When BiInSe$_2$ [P6$_3$/mmc] is calculated with r²SCAN+rVV10 (remark: without spin-orbit coupling), the calculated VBM–CBM gap is 0.00 eV. We ran r²SCANh on Be$_3$SiP$_2$S$_2$ [P-4m2] and found that its calculated VBM–CBM gap is 2.37 eV. We ran r2SCAN on NaScTi2O6 [C2/c] and found that its calculated VBM–CBM gap is 4.35 eV. When CuHg$_2$CdGaTe$_5$ [C222$_1$] is calculated with HSE06, the calculated VBM–CBM gap is 0.76 eV. When Sn3W4S11 [P3] is calculated with HSE06, the calculated VBM–CBM gap is 1.74 eV. When K3V5O14 [P-1] is calculated with HSE06, the calculated VBM–CBM gap is 3.66 eV. When FeRu$_5$B$_{12}$ [Pmm2] is calculated with r2SCAN, the calculated VBM–CBM gap is 0.00 eV. When GeSi3 [P-4m2] is calculated with r²SCAN+rVV10, the calculated VBM–CBM gap is 0.51 eV.